r2SCAN+SOC predicts that a neutral As vacancy (8-fold site) in Ca6As3O2 (I4/mmm) (33-atom cell) has an electronic DOS in a window of about ±0.4 eV centered on the Fermi energy of 0.078 states/eV per atom.
SG4 predicts that a neutral C interstitial in Ag5Al4 (I4/mmm) (27-atom cell) has an electronic DOS in a window of about ±0.4 eV centered on the Fermi energy of 0.326 states/eV per atom.
r²SCAN predicts that Nb substituting for Pt in Pt (Fm-3m) (12.5% Nb) has an electronic DOS in a window of about ±0.4 eV centered on the Fermi energy of 0.931 states/eV per atom.
rev-vdW-DF2 gives a neutral Sr vacancy in Ga2 Mg6 Sr1 (#123) (36-atom cell) an electronic DOS in a window of about ±0.4 eV centered on the Fermi energy of 0.432 states/eV per atom.
r²SCAN predicts that Cr1 In1 Pt6 (#123) has an electronic DOS in a window of about ±0.4 eV centered on the Fermi energy of 0.884 states/eV per atom, a spin polarization near the Fermi level of 38.25 % and a maximum spin magnetic moment on a single atom of 3.098 μ_B.
HSE06 gives a substitutional Mg impurity at the Ti site (6-fold site) in Al1 C2 Ti3 (#194) (1 in 24) an electronic DOS in a window of about ±0.4 eV centered on the Fermi energy of 0.227 states/eV per atom.
HSE12 predicts that Ga substituting for Al (4-fold site) in Sr2Pt4CuAl3 (P-4m2) (1 in 12) has an electronic DOS in a window of about ±0.4 eV centered on the Fermi energy of 0.356 states/eV per atom.
HISS gives Hf8C4N (R-3m) (remark: doubtful: the average over energy may be far from the value at the Fermi level itself, and can even change the other way) an electronic DOS in a window of about ±0.4 eV centered on the Fermi energy of 0.257 states/eV per atom.